According to PBEsol on HSE06 geometries, the F–F complex (F(i)–F(i)) in 4H-SiC (4H phase, -1 charge state, spin-1/2 state, near-Cs symmetry) (remark: this charge is never the stable one) has a net spin on all the C atoms of 0.80 electrons, a net spin on all the F atoms of 0.10 electrons and a net spin on all the Si atoms of 0.11 electrons.